Calculated properties

tetragonal Zr3Pd2In [P4/mmm], Ag_{In}, 1 in 4 by r²SCAN -> ΔV/V (per-atom volumes) -0.814 %
perovskite strontium ferrate(IV), Ir_{Sr}, 1 in 8 by r²SCAN -> ΔV/V (per-atom volumes) 2.443 %
Al (aluminum), Ta_{Al}, 1.85% Ta by r²SCAN -> ΔV/V (per-atom volumes) 0.188 %
CuAl2-type dichromium boride, Cl_{B}, 25% Cl by r²SCAN (remark: doubtful) -> ΔV/V (per-atom volumes) 5.283 %
perovskite potassium iron(II) fluoride, Sr_{K}, 1 in 8 by r²SCAN (remark: doubtful: the cells may be in different spin or electronic states, so their differences needn't come from the stated change) -> ΔV/V (per-atom volumes) 1.956 %
UOF4 [R3m], S substituting for F (site 3 of 3), 1 in 24 by GGA-PBEsol -> ΔV/V (per-atom volumes) 3.327 %
cubic V4AlSe8 [F-43m], Ti_{V}, 1 in 8 by r²SCAN (remark: doubtful: the reference from which the result counts may be unsound) -> ΔV/V (per-atom volumes) 2.432 %
RhGa4Al [I4/mcm], Sn substituting for Al, 1 in 4 by r²SCAN -> ΔV/V (per-atom volumes) 2.701 %